First-principles data

| crystal | space group | system | method | remark | surface energy γ [J m⁻²] |
|---|---|---|---|---|---|
| NaC(010) | Immm | 8.1-Å-thick slab | SevenNet-0 (machine-learned potential) | - | 0.5 |
| Sc2NO | C2/c | (001) surface, 11.1 Å film | MACE-MPA-0 (machine-learned potential) | - | 1.2 |
| ScIrCoGa(110) | F-43m | 12.9-Å-thick slab | PET-OMat-S (machine-learned potential) | - | 1.6 |
| Ag2ZnSiO4(100) | I-4 | 4.9-Å-thick slab | LDA | doubtful: it includes the strain energy of another functional's geometry | 1.0 |
| Ta3NbMo2(110) | P4/mmm | 6.8-Å-thick slab | SG4 | doubtful: it includes the strain energy of another functional's geometry | 2.9 |
| MoCo8(101) | I4/mmm | 12.7-Å-thick slab | PBEsol | doubtful | 3.1 |
| Mg2CdZnS4 | Cm | (010) surface, 8.0 Å film | LDA | doubtful: it includes the strain energy of another functional's geometry | 0.6 |
| Li2CuSn2 | I41/amd | (101) surface, 8.6 Å film | rev-vdW-DF2 | doubtful: it includes the strain energy of another functional's geometry | 0.8 |
| Bi2SSe2(001) | Pnma | 5.8-Å-thick slab | r²SCAN+rVV10 | - | 0.5 |
| YZrB4(11-20) | P6/mmm | 6.4-Å-thick slab | PET-MAD-S 1.6 (machine-learned potential) | - | 2.7 |
| PdIrTe3 | Cmc21 | (110) surface, 8.0 Å film | r2SCAN | - | 0.7 |
| Ti2WB2(100) | P4/mbm | 12.0-Å-thick slab | PBEsol | - | 3.7 |